Calculated properties

tungsten monocarbide (space group P6̄m2), freestanding 1.28 nm (0001) film, 9 atomic layers, both faces W-terminated, with 6.8 N atoms/nm² adsorbed in an ordered layer on the top face, 300 K, current along [11-20]
functional: PBEsol on rescaled r2SCAN geometries
remark: not checked against measurements
Sharvin conductance per width G_Sh/W at a Fermi-level offset of -0.2 eV: 8.37 G₀/nm
Sharvin conductance per width G_Sh/W at a Fermi-level offset of -0.1 eV: 8.22 G₀/nm
Sharvin conductance per width G_Sh/W at a Fermi-level offset of +0.1 eV: 7.18 G₀/nm
Sharvin conductance per width G_Sh/W at a Fermi-level offset of +0.2 eV: 6.39 G₀/nm

perovskite SrTiO3 with 2 Ba for Sr and 2 Hf for Ti in 8 formula units, one quasi-random cell, stress-free, space group Cc, pseudocubic axes a ≤ b ≤ c
functional: r2SCAN+rVV10
remark: not checked against measurements
unit-cell dimension a: 3.967 angstrom
lattice parameter b: 3.967 angstrom
lattice constant c: 3.995 angstrom
V per formula unit: 62.85 Å³
avg. ∠M–X–M (X = anion linking MX₆ octahedra): 168.6 deg
maximum deviation from 90° of the angles between lattice vectors: 0.1 deg

IGZO (space group R3m), boron at the gallium position (B_Ga), ordered model, charge +2, B relaxed off the site, no free-carrier scattering, 1e20 defects/cm³
functional: r2SCAN + T-matrix and Boltzmann transport
remark: this method missed its lab check on dopants that give free carriers; the real, disordered material conducts heat much less well
avg. phonon-defect scattering rate (ΔM only, f = 1.5 THz): 0.34 ns⁻¹
avg. phonon-defect scattering rate (ΔM only, f = 4 THz): 3.6 ns⁻¹

surface-fluorinated α-Al₂O₃(0001), 10.2 F nm⁻², reaction Al* + 3 F* + 3 H(Me2amd)(g) → Al vacancy + Al(Me2amd)3(g) + 3 HF(g) (Me2amd = N,N'-dimethylacetamidinate) at a top Al atom (originally bonded to 3 F and 3 O), in a rebuilt form of the surface, 1.37 nm² cell
functional: HSE06-D3(BJ)//r2SCAN+rVV10
remark: r2SCAN+rVV10 missed its lab check on which materials etch; the surface has many rebuilt forms, and lower ones may exist
energy change of the overall reaction per etched atom: 5.29 eV

oxygen vacancy in a stack of (010)-oriented monoclinic HfO₂ between two Mo(110) electrodes, 4.1 Å from the electrode's outer plane at interface 2, in the monoclinic HfO2, at a site bonded to 4 Hf, 9.4×10¹³ per cm²
functional: LAK
remark: one site in one model; only metastable here
number of electrons donated to the metal gate by the defect, Bader partitioning: 0.03

zirconium trialuminide (space group I4/mmm), unsupported nanowire of diameter 0.81 nm with its axis along [100], made, D023 structure, 12 atoms per repeat, as Al9Zr3, 300 K, current along the wire
functional: PBEsol on rescaled r2SCAN geometries
remark: not checked against measurements; functionals differ widely on its moments; its moments gain little, and may vanish with more k-points
ballistic conductance G_b: 4.77 G₀
ballistic conductance per unit cross-sectional area: 0.720 ×10¹⁵ S/m²
ballistic G/A as a fraction of the bulk value: 1.63
σ/σ_bulk (same constant τ): 0.764

an O vacancy with added H near the interface of amorphous Al2O3 on bixbyite In2O3(001), 5.2 Å into the amorphous Al2O3 from interface 1
functional: TASK
remark: one site in one model; one charge is only metastable; the passivant doesn't stay bonded at the defect; the defect moves or rebonds away from this site; includes a wider rearrangement of the stack; its depth differs with its charge; the same calculation in HSE06 missed its lab check
(+3/+2) charge-transition level measured from the valence-band top of bixbyite In₂O₃: 5.57 eV

P-substituted TiO₂ (rutile phase, 4 P replacing Ti, 1 Ti vacancy, 16 f.u. cell), lowest arrangement found, stress-free, space group P1
functional: r2SCAN+rVV10
remark: not checked against measurements; the rutile cell can't hold a distortion that may lower it
effective co-ordination number of phosphorus: 4
maximum phosphorus offset with respect to its site in the ideal structure: 0.92 angstrom
maximum oxygen offset with respect to its site in the ideal structure: 0.93 angstrom